Computed values

PBE0-D4//rev-vdW-DF2 gives solid Cd2(S2CNEt2)4 (molecular crystal, SG P21/c, 2 f.u./primitive cell) (remark: the same calculation in rev-vdW-DF2 missed its lab check on differences between like compounds; melting and decomposition are ignored; this method overstates metal-organics' vapor pressures, on average over tenfold) a log10 of the 25 °C saturation vapor pressure in Pa of -8.6, a log10 of the 200 °C saturation vapor pressure in Pa of 1.3, a log10 of the 250 °C saturation vapor pressure in Pa of 2.9, a log10 of the 300 °C saturation vapor pressure in Pa of 4.2 and a sublimation point at 1 Torr of 497 K.
r2SCAN-D4//rev-vdW-DF2 gives solid Co2(CO)8 (molecular crystal, space group P21/m, 4 formula units per primitive cell) (remark: the same calculation in rev-vdW-DF2 missed its lab check on differences between like compounds; melting and decomposition are ignored; this method overstates metal-organics' vapor pressures, on average over tenfold) a log10 of the -50 °C saturation vapor pressure in Pa of -2.7, a log10 of the 0 °C saturation vapor pressure in Pa of 1.0, a log10 of the 25 °C saturation vapor pressure in Pa of 2.3, a log10 of the 50 °C saturation vapor pressure in Pa of 3.5 and a sublimation point at 1 Torr of 294 K.
r2SCAN-D4//rev-vdW-DF2 predicts that solid-state SnCl2 (chain structure, space group Pnma, 4 formula units per primitive cell) (remark: the same calculation in rev-vdW-DF2 missed its lab check on differences between like compounds; melting and decomposition are ignored; the crystal's vibrations may need more k-points) has a log10 of the 25 °C saturation vapor pressure in Pa of -7.1, a log10 of the 250 °C saturation vapor pressure in Pa of 2.2, a log10 of the 300 °C saturation vapor pressure in Pa of 3.3, a log10 of the 350 °C saturation vapor pressure in Pa of 4.2 and a sublimation point at 1 Torr of 520 K.
rev-vdW-DF2 gives solid Ga2(tmeda)(Me)6 (molecular crystal, space group P21/c, 2 formula units per primitive cell) (remark: this method missed its lab check on differences between like compounds; melting and decomposition are ignored; this method overstates metal-organics' vapor pressures, on average over tenfold; a very soft mode may overstate the entropy and pressure; this functional's sublimation energies depend on the pseudopotentials) a log10 of the 25 °C saturation vapor pressure in Pa of -2.0, a log10 of the 50 °C saturation vapor pressure in Pa of -0.4, a log10 of the 100 °C saturation vapor pressure in Pa of 2.1, a log10 of the 150 °C saturation vapor pressure in Pa of 3.9 and a sublimation point at 1 Torr of 375 K.